Co8NiAg intermetallic (space group No. 156), (11-20) biaxial strain, ε = +2% by PBEsol => lattice parameter a 2.539 Å, c lattice constant 20.68 Å, ρ_calc 9.341 g cm⁻³, ⟨d_NN⟩ 2.435 Å, minimum first-shell coordination distance d_min of Ni 2.475 Å, largest Ni–ligand distance in the first coordination shell 2.539 Å